Simulation summary

[PET-MAD-S 1.6 (machine-learned potential)] BaSrPtSi (space group No. 160): formation enthalpy = -0.81 eV per atom
[HSEsol] CrSeBr (space group P3m1), sheet, 2 layers: theoretical bandgap = 1.85 eV
[HISS] TaMnCo₂(110) (space group No. 225), slab thickness = 6.2 Å: theoretical bandgap = 0.00 eV
[PET-MAD-S 1.6+D3(BJ) (machine-learned potential)] In₃GaTe₂Se₂ (space group No. 8): volume = 30.9 Å3/atom
[BEEF-vdW] manganese dioxide, slab cut parallel to the (001) plane, thickness ≈ 10 Å, Se substituted for the outermost O: work function φ = 5.58 eV
[MACE-MPA-0 (machine-learned potential)] nadorite (PbSbO₂Cl): compression modulus = 52 GPa
[HSE03] NaO3 (space group Imm2): density of states N(E) averaged over approximately EF ± 0.2 eV = 0.253 states/eV per atom, ⟨vF⟩ = 2.963 10⁵ m/s
[r2SCAN] K₅HBr₄(100) (space group No. 139), slab thickness = 9.2 Å: theoretical minimum direct band gap = 3.719 eV
[HSE06] MgZrCo₄ (space group No. 216): density of states N(E) averaged over approximately EF ± 0.4 eV = 0.399 states/eV per atom, spin polarization near the Fermi level = -6.37 %, largest on-site spin moment = 1.898 Bohr magnetons
[PBEsol] AgAuCd₄Ga₂O₈ (space group No. 5) (remark: doubtful: the cell and its end members may not have kept one structure): mixing energy relative to AgCd₂GaO₄ and AuCd₂GaO₄ in the Aem2 structure = -0.448 meV per atom
[LDA] MgZn₄Se₅(100) (space group No. 82), slab thickness = 13.5 Å: IP = 5.75 eV
[r2SCAN] BaY₂Ag₃, slab cut parallel to the (110) plane, ca. 8 Å thick, in the ordered crystal's own setting, outermost Ba sites occupied by Eu: magnetic moment per atom = 0.88 μB per atom
[HSE06] TlGeI₃ (space group No. 62): volume = 38.4 Å3/atom
[PBEsol+DMFT] CaRhAl₅ (space group No. 123): long-time d-shell moment in the paramagnet (maximum over sites) = 0.031 Bohr magnetons, largest instantaneous d-electron local moment = 1.097 Bohr magnetons
[r2SCAN] Ba2Pt4Ga3Sb (space group C222): density of states N(E) averaged over approximately EF ± 0.4 eV = 0.387 states/eV per atom
[r2SCAN+SOC] Ti₄AuInC₂ (space group No. 187), Al substituting for In, sublattice concentration 1/4: substitutional energy = 0.01 eV